DFT results

formula  symmetry  case  functional  remark  result
(01-12)-oriented YZr<sub>2</sub>N<sub>3</sub> surface  P-3m1, trigonal  -  the study of a molecule's splitting in DFT (r²SCAN, on a path from the gas that only a learned potential relaxed)  on (01−12)  barrier to splitting gaseous H2O in r2SCAN 0.00 eV
(101)-oriented La<sub>2</sub>Ir<sub>3</sub>Sn<sub>5</sub> surface  Ibam, orthorhombic  -  r2SCAN  on (101), with the saddle 0.21 eV below the gas  barrier to splitting gaseous H2O in r2SCAN 0.00 eV
(11-20)-oriented Ba<sub>3</sub>ScSb<sub>3</sub> surface  R3c, rhombohedral  -  r2SCAN  on (11−20), with the saddle 0.64 eV below the gas  barrier to splitting gaseous H2O in r2SCAN 0.00 eV
(114)-oriented ScMn<sub>2</sub>Ga<sub>5</sub> surface  I4/mmm, tetragonal  -  r2SCAN  on (114), with the saddle 0.12 eV below the gas  barrier to splitting gaseous H2O in r2SCAN 0.00 eV
(11-21)-oriented Ti<sub>2</sub>Ge surface  P-62m, hexagonal  -  r2SCAN  on the second side of (11−21), with the saddle 1.02 eV below the gas  barrier to splitting gaseous H2O in r2SCAN 0.00 eV
(111)-oriented Fe<sub>3</sub>Ni<sub>12</sub>Ge surface  Im-3m, cubic  -  r2SCAN  on (111), O next to Fe, H to Fe and Ni  barrier to splitting gaseous H2O in r2SCAN 0.29 eV; barrier to splitting adsorbed H2O in r2SCAN 0.82 eV; transition-state energy for splitting H2O in r2SCAN 0.295 eV
(110)-oriented NiBe<sub>3</sub> surface  I4/mmm, tetragonal  -  r2SCAN  on (110), with the saddle 0.22 eV below the gas  barrier to splitting gaseous H2O in r2SCAN 0.00 eV
(111)-oriented Cu<sub>3</sub>CrTe<sub>4</sub> surface  P-43m, cubic  -  r2SCAN  on the Cr side of (111), O next to Cr, H to Te  barrier to splitting gaseous H2O in r2SCAN 0.01 eV; barrier to splitting adsorbed H2O in r2SCAN 0.82 eV; transition-state energy for splitting H2O in r2SCAN 0.01 eV; energy of H2O's fragments side by side in r2SCAN -0.38 eV
SrRh4Ge6  I-42m  (112) surface  r2SCAN  on the SrGe side of (112), with the saddle 0.38 eV below the gas  barrier to splitting gaseous H2O in r2SCAN 0.00 eV
(131)-oriented Ta<sub>7</sub>Nb<sub>5</sub> surface  Cmmm, orthorhombic  -  r2SCAN  on the Ta2Nb side of (131), with the saddle 0.75 eV below the gas  barrier to splitting gaseous H2O in r2SCAN 0.00 eV
(31-1)-oriented Zr<sub>4</sub>N<sub>3</sub> surface  C2/m, monoclinic  -  r2SCAN  on (31−1), with the saddle 0.53 eV below the gas  barrier to splitting gaseous H2O in r2SCAN 0.00 eV
(110)-oriented Li<sub>15</sub>Sn<sub>4</sub> surface  I-43d, cubic  -  r2SCAN  on the second side of (110), with the saddle 0.94 eV below the gas  barrier to splitting gaseous H2O in r2SCAN 0.00 eV